Simulation summary

Crystal & Case & Method & d_Nb–N (newly formed bond, final state) [angstrom] \\
\hline
β-Si₃N₄(0001) functionalized with 6.0 NH₂ and 6.0 NH per square nanometer & reaction N-H* + Nb(OEt)5 → N-Nb(OEt)4* + EtOH (first ligand exchange), A_cell = 1.50 nm² & r2SCAN+rVV10 & 1.95 \\